Computed values

According to r2SCAN+rVV10, Pd(111) on a Pt₂Si(101) substrate, coincidence cell 4 has an interface separation energy of 3.00 J/m^2, a shortest interatomic distance across the interface of 2.47 angstrom and a V_CPD of 0.350 eV. At the r2SCAN+rVV10 level, Xe(100) on a FeGa₃(001) substrate shows an interface separation energy of 0.161 J/m^2, a shortest interatomic distance across the interface of 3.79 angstrom and an interfacial dipole of -0.295 eV.